WSSe [Cm], sheet, thickness 1 layer by PBE+D3(BJ) -> EA 3.6 eV
scheelite-type AgReO4(001) surface, 5.7-Å-thick slab by DFT-r2SCAN -> EA 5.1 eV
Bi2Sb2S3Te3 [Cm], sheet, 1 layer by DFT (LDA) -> EA 5.0 eV
In2GaSb3(11-20) surface [P3m1], 4.5-Å-thick slab by DFT-PBEsol -> EA 3.8 eV
ordered Cd0.4Zn0.6S0.6Se0.4(11-20) surface [R3m], 8.0-Å-thick slab by DFT-HSE06 -> EA 3.6 eV
InI, (001) film, with a thickness of about 12 Å by RPBE+D3 -> EA 3.3 eV
BeGePAs(11-20) surface [R3m], 7.6-Å-thick slab by DFT (LDA) -> EA 5.0 eV
Ga8Se5S3 [Cm], sheet, 1 layer by PBE+D3(BJ) (remark: doubtful) -> EA 3.8 eV
stishovite (SiO2) [P42/mnm], (110) surface, 5.9 Å film by HSE06@PBE -> EA 3.3 eV; vs measured: SiO2 (amorphous): electron affinity = 0.9 eV (300 K, approximate)
ordered Sc0.8Al0.2N(010) surface [Immm], 4.4-Å-thick slab by DFT-PBEsol -> EA 2.9 eV
Na2MnCl4(010) surface [Pbam], 11.7-Å-thick slab by revPBE -> EA 3.1 eV
ZrSn3S8 [C2/m], sheet, 2 layers by revTPSS -> EA 5.8 eV
ordered AlTe0.5Se0.125S0.375, neutral selenium-on-tellurium antisite defect (site 1 of 2) in a sheet, 32-atom host supercell by DFT-r2SCAN (remark: doubtful) -> EA 3.8 eV
ordered AlP0.5As0.5(11-20) surface [R3m], 9.9-Å-thick slab by DFT (LDA) -> EA 4.9 eV
HfNF(110) surface [F-43m], 9.1-Å-thick slab by HSE06@PBE -> EA 1.5 eV
BaZnF4 [Cmc21], (010) surface, 7.3 Å film by DFT-PBEsol -> EA 2.7 eV
ZrTiSnSe6 [Cm], sheet, 1 layer by DFT (LDA) -> EA 5.6 eV
ZnGeBr6 [R3], sheet, thickness 1 layer by optB86b-vdW -> EA 5.6 eV
GaS, sheet by DFT-PBE -> EA 3.9 eV
La4N3H3(100) surface [P2/m], 18.0-Å-thick slab by DFT-PBEsol -> EA 2.5 eV
ScCdInO4(11-20) surface [R3m], 3.5-Å-thick slab by DFT (LDA) -> EA 4.6 eV
CdI2-type PtSe2, sheet, thickness 1 layer by MS2 -> EA 4.3 eV
Bi2Te3 [R-3m], sheet, 3 ML by DFT (LDA) -> EA 4.8 eV; vs measured: Bi2Te3 (R-3m): electron affinity = 5.2 eV
chalcopyrite MgSiN2 [I-42d], (110) surface, 8.2 Å film by DFT-PBEsol -> EA 2.8 eV
AlGa3TeSeS2, sheet by HSE06@PBE (remark: doubtful) -> EA 3.7 eV
ordered MgTe0.25Se0.75(11-20) surface [R3m], 10.8-Å-thick slab by DFT-PBE -> EA 3.5 eV
GaAlO3(11-20) surface [R3c], 4.9-Å-thick slab by DFT-PBEsol -> EA 4.7 eV
wurtzite AlN(11-20) surface, 9.3-Å-thick slab by PBE+D3 -> EA 2.9 eV; vs measured: AlN (P63mc): electron affinity = 1.9 eV
MoSeTe [P-3m1], sheet, 2 ML by revTPSS -> EA 3.6 eV
Li2GeO3 [Cmc21], (110) surface, 14.3 Å film by DFT-PBE -> EA 2.5 eV
WMoTe4 [Pmma], sheet, 1 layer by HSE06@PBE -> EA 3.4 eV
SnSSe [Cm], sheet, thickness 1 layer by HSE06@PBE (remark: doubtful) -> EA 5.0 eV